Within transition-state theory on optB88-vdW//r2SCAN+rVV10, the reaction Ru(EtCp)2 → Ru(EtCp)* + EtCp* (Ru(EtCp)2 = bis(ethylcyclopentadienyl)ruthenium) at a full inhibitor layer of butanethiol (bound by BuSH → C4H9S* + ½ H2; 6.1 per nm²), less one molecule per cell, on bare Co(0001) (1.47 nm² cell, gas at 10 Pa) (remark: not checked against measurements; a structure isn't fully relaxed; a surface atom is drawn up, over an unknown barrier; an inhibitor lifts off the surface, over an unknown barrier; from a constrained structure, not a true saddle; includes a rearrangement of the surface; the inhibitors move aside, over an unknown barrier; with estimated vibrations) is found to have a log10[k(250 °C)/s⁻¹] for the adsorbed precursor state reacting of -33.4. The reaction O-H* + MoO2Cl2 → O-MoO2Cl* + HCl at a full inhibitor layer of dichlorodimethylsilane (bound by SiMe2Cl2 + H* → SiC2H6Cl* + HCl; 3.6 per nm²) on OH-terminated amorphous Al2O3 (7.2 OH nm⁻²) (1.11 nm² periodic slab, gas held at 10 Pa) was studied in transition-state theory on ωB97M-V//r2SCAN+rVV10 (remark: not checked against measurements; one patch of a glass that a learned potential made; the slab has a lower form; with estimated vibrations), where its log10[k(400 °C)/s⁻¹] for the adsorbed precursor state reacting equals -4.4. Within transition-state theory on optB88-vdW//r2SCAN+rVV10, the reaction RuO4 → RuO3* + O* at a full inhibitor layer of hexanethiol (bound by HexSH → C6H13S* + ½ H2; 5.7 per nm²), less one molecule per cell, on clean (0001) facet of Ru (1.57 nm² periodic slab, gas held at 10 Pa) (remark: not checked against measurements; an unconfirmed saddle; its electronic state is in doubt; with estimated vibrations) is found to have a log10[k(250 °C)/s⁻¹] for the adsorbed precursor state reacting of 12.1. Within transition-state theory on rev-vdW-DF2//r2SCAN+rVV10, the reaction RuO4 → RuO4* (between the inhibitors) at a full inhibitor layer of benzotriazole (bound by benzotriazole → C6H4N3* + ½ H2; 4.7 per nm²) on clean (111) facet of Cu (1.48 nm² periodic slab, gas held at 10 Pa) (remark: not checked against measurements; from a constrained structure, not a true saddle; the adsorbed precursor is ionized, so this holds only at about one per cell; the inhibitors move aside, over an unknown barrier; the top may be a constrained point on the way into the layer; with estimated vibrations) is found to have a log10[k(250 °C)/s⁻¹] for the adsorbed precursor state reacting of -4.3. The reaction [CH3O3S]* + Hf(NMe2)4 → NMe2* + [CH3O3S]Hf(NMe2)3 (Hf(NMe2)4 = tetrakis(dimethylamido)hafnium) at a full inhibitor layer of methanesulfonic acid (bound by MeSO3H + OH* → CH3SO3* + H2O; 3.4 per nm²), less one molecule per cell, on amorphous SiO2 with 4.1 OH per nm² (1.45 nm² cell, gas at 10 Pa) was studied in transition-state theory on HSE06-D3(BJ)//r2SCAN+rVV10 (remark: not checked against measurements; a higher saddle may lie on the way; an unconfirmed saddle; one patch of a glass that a learned potential made; the slab has a lower form; with estimated vibrations), where its log10[k(250 °C)/s⁻¹] for the adsorbed precursor state reacting equals 10.9. Within transition-state theory on optB88-vdW//r2SCAN+rVV10, the reaction Mo(MeCp)(CO)2(NO) → Mo(MeCp)(CO)(NO)* + CO* (Mo(MeCp)(CO)2(NO) = dicarbonyl(methylcyclopentadienyl)(nitrosyl)molybdenum) on clean TiN(100) surface (1.16 nm² periodic slab, gas held at 10 Pa) (remark: r2SCAN+rVV10 missed its lab check on sticking probabilities; with estimated vibrations) is found to have a log10[k(250 °C)/s⁻¹] for the adsorbed precursor state reacting of 2.7. The reaction Ru(C6H6)(chd) → Ru(C6H6)* + chd (Ru(C6H6)(chd) = (benzene)(1,3-cyclohexadiene)ruthenium) on Cu2O(100) slab with 5.6 bridge-bonded OH per nm² (native Cu oxide model) (1.43 nm² periodic slab, gas held at 10 Pa) was studied in transition-state theory on rev-vdW-DF2//r2SCAN+rVV10 (remark: this method missed its lab check on sticking probabilities; a lower path may exist; from a constrained structure, not a true saddle; with estimated vibrations), where its log10[k(250 °C)/s⁻¹] for the adsorbed precursor state reacting equals -14.7. The reaction AsH3 → AsH2* + H* (opening one of the surface's Si-Ge bonds) on H-terminated Si0.5Ge0.5(100)-(2×1) (one H per dimer atom) (1.22 nm² periodic slab, gas held at 10 Pa) was studied in transition-state theory on optB88-vdW//r2SCAN+rVV10 (remark: r2SCAN+rVV10 missed its lab check on sticking probabilities; one random arrangement of the alloy), where its log10[k(250 °C)/s⁻¹] for the adsorbed precursor state reacting equals -5.0. The reaction NH2* + BuNH2 → C4H10N* + NH3 (BuNH2 = butylamine) on amorphous Si3N4 with 4.3 NH2 and 4.3 NH per nm² (1.16 nm² cell, gas at 10 Pa) was studied in transition-state theory on HSE06-D3(BJ)//r2SCAN+rVV10 (remark: r2SCAN+rVV10 missed its lab check on sticking probabilities; a higher saddle may lie on the way; its edge-sharing tetrahedra may be unusually reactive; one patch of a glass that a learned potential made; the slab has a lower form; with estimated vibrations), where its log10[k(250 °C)/s⁻¹] for the adsorbed precursor state reacting equals -3.5. Within transition-state theory on optB88-vdW//r2SCAN+rVV10, the reaction [CH2O]* + HfI4 → I* + [CH2O]HfI3* at a full inhibitor layer of trimethoxy(propyl)silane (bound by Si(nPr)(OMe)3 → SiC5H13O2* + CH2O* + ½ H2; 2.0 per nm²) on bare W(110) (1.48 nm² cell, gas at 10 Pa) (remark: not checked against measurements; from a constrained structure, not a true saddle; the true top may be higher; with estimated vibrations) is found to have a log10[k(250 °C)/s⁻¹] for the adsorbed precursor state reacting of 3.9. Within transition-state theory on optB88-vdW//r2SCAN+rVV10, the reaction O-H* + HfCp2Me2 → O-Hf(C5H5)2Me* + CH4 (HfCp2Me2 = bis(cyclopentadienyl)dimethylhafnium) at a full inhibitor layer of aniline (bound by aniline + OH* → C6H6N* + H2O; 4.2 per nm²), less one molecule per cell, on OH-terminated amorphous HfO2 (6.7 OH nm⁻²) (1.19 nm² periodic slab, gas held at 10 Pa) (remark: not checked against measurements; one patch of a glass that a learned potential made; with estimated vibrations) is found to have a log10[k(250 °C)/s⁻¹] for the adsorbed precursor state reacting of -6.8. The reaction [C4H12NSi]H* + Ru(EtCp)2 → [C4H12NSi]Ru(EtCp)* + EtCpH (Ru(EtCp)2 = bis(ethylcyclopentadienyl)ruthenium) at a full inhibitor layer of bis(dimethylamino)dimethylsilane (bound by SiMe2(NMe2)2 + 2 H* → SiC4H13N* + C2H7N; 2.0 per nm²), less one molecule per cell, on a-WO3 with 4.1 OH/nm² (W native oxide model) (1.46 nm² periodic slab, gas held at 10 Pa) was studied in transition-state theory on HSE06-D3(BJ)//r2SCAN+rVV10 (remark: not checked against measurements; one patch of a glass that a learned potential made; with estimated vibrations), where its log10[k(250 °C)/s⁻¹] for the adsorbed precursor state reacting equals -23.0. The reaction O-H* + Ru(EtCp)2 → O-Ru(EtCp)* + EtCpH (Ru(EtCp)2 = bis(ethylcyclopentadienyl)ruthenium) at a full inhibitor layer of butanethiol (bound by BuSH + OH* → C4H9S* + H2O; 5.2 per nm²) on amorphous InGaZnO4 with 6.9 OH per nm² (1.16 nm² cell, gas at 10 Pa) was studied in transition-state theory on HSE06-D3(BJ)//r2SCAN+rVV10 (remark: not checked against measurements; from a constrained structure, not a true saddle; one patch of a glass that a learned potential made; the slab has a lower form; with estimated vibrations), where its log10[k(250 °C)/s⁻¹] for the adsorbed precursor state reacting equals -51.6. Within transition-state theory on ωB97M-V//r2SCAN+rVV10, the reaction MoOF4 → MoOF3* + F* on amorphous Ta2O5 with 4.7 OH per nm² (1.27 nm² cell, gas at 10 Pa) (remark: r2SCAN+rVV10 missed its lab check on sticking probabilities; includes a surface proton's move; one patch of a glass that a learned potential made; the slab has a lower form; with estimated vibrations) is found to have a log10[k(250 °C)/s⁻¹] for the adsorbed precursor state reacting of 7.8. The reaction Ru(CO)3(tmm·H)* + H2 → RuH(CO)3* + tmm·H2 on hydroxylated monoclinic ZrO2(-111), with 4.5 bridging OH per nm², carrying the product of O-H* + Ru(tmm)(CO)3 → O-Ru(CO)3(tmm·H)* (1.33 nm² cell, gas at 10 Pa) was studied in transition-state theory on ωB97M-V//r2SCAN+rVV10 (remark: not checked against measurements; with estimated vibrations), where its log10[k(250 °C)/s⁻¹] for the adsorbed precursor state reacting equals -2.2. Within transition-state theory on rev-vdW-DF2//r2SCAN+rVV10, the reaction O-H* + MoO2(acac)2 → O-MoO(OH)(acac)2* (MoO2(acac)2 = bis(acetylacetonato)dioxomolybdenum) on OH-terminated amorphous TiO2 (4.1 OH nm⁻²) (1.46 nm² periodic slab, gas held at 10 Pa) (remark: this method missed its lab check on sticking probabilities; a higher saddle may lie on the way; a lower path may exist; a lower, reacted state exists; one patch of a glass that a learned potential made; with estimated vibrations) is found to have a log10[k(250 °C)/s⁻¹] for the adsorbed precursor state reacting of 1.3. The reaction O-H* + Ru(tmm)(CO)3 → O-Ru(CO)3(tmm·H)* (Ru(tmm)(CO)3 = tricarbonyl(trimethylenemethane)ruthenium) at a full inhibitor layer of (dimethylamino)trimethylsilane (bound by SiMe3(NMe2) + H* → SiC3H9* + C2H7N; 2.5 per nm²), less one molecule per cell, on amorphous Si2N2O (1.7 NH2/nm², 3.4 OH/nm², 3.4 NH/nm²) (1.18 nm² periodic slab, gas held at 10 Pa) was studied in transition-state theory on rev-vdW-DF2//r2SCAN+rVV10 (remark: not checked against measurements; its edge-sharing tetrahedra may be unusually reactive; one patch of a glass that a learned potential made; the slab has a lower form; with estimated vibrations), where its log10[k(250 °C)/s⁻¹] for the adsorbed precursor state reacting equals -8.5. Within transition-state theory on rev-vdW-DF2//r2SCAN+rVV10, the reaction aniline → NHPh* + H* (by N-H scission, on the surface's metal atoms) on bare tetragonal W2N(001), of the β-Mo2N type (1.46 nm² periodic slab, gas held at 10 Pa) (remark: this method missed its lab check on sticking probabilities; its electronic state is in doubt; the slab has a lower form; with estimated vibrations) is found to have a log10[k(250 °C)/s⁻¹] for the adsorbed precursor state reacting of 4.8. The reaction triazole → C2H2N3* + H* (by C-H scission; triazole = 1,2,4-triazole) on clean (110) facet of Mo (1.12 nm² periodic slab, gas held at 10 Pa) was studied in transition-state theory on rev-vdW-DF2//r2SCAN+rVV10 (remark: this method missed its lab check on sticking probabilities; with estimated vibrations), where its log10[k(250 °C)/s⁻¹] for the adsorbed precursor state reacting equals 6.2. The reaction [C2H5O]* + Ru(tmm)(CO)3 → [C2H5O]Ru(tmm)(CO)2* + CO (Ru(tmm)(CO)3 = tricarbonyl(trimethylenemethane)ruthenium) at a full inhibitor layer of ethanol (bound by EtOH → C2H5O* + ½ H2; 4.2 per nm²), less one molecule per cell, on clean (111) facet of Pt (1.67 nm² periodic slab, gas held at 10 Pa) was studied in transition-state theory on optB88-vdW//r2SCAN+rVV10 (remark: not checked against measurements; with estimated vibrations), where its log10[k(250 °C)/s⁻¹] for the adsorbed precursor state reacting equals -4.6.